First-principles data

Crystal; Symmetry; Method; Bader volume averaged over Rb sites [Å³]; Bader volume averaged over Ag sites [Å³]; Bader volume averaged over Br sites [Å³]
RbAg3Br6 (rubidium silver bromide); P1; r²SCAN+rVV10; 28.3; 19.8; 34.2